DFT results

Task: estimate the r2SCAN result for Pu2H2TeSe (P-3m1).
Answer: mean Bader charge on plutonium atoms 1.67 e, mean Bader charge on hydrogen atoms -0.58 e, mean Bader charge on tellurium atoms -0.99 e and mean Bader charge on selenium atoms -1.19 e

Q: What does r2SCAN give for Nb2TiB2 (P4/mbm)?
A: The mean Bader charge on titanium atoms is 1.11 e, the mean Bader charge on niobium atoms is 0.84 e and the mean Bader charge on boron atoms is -1.39 e.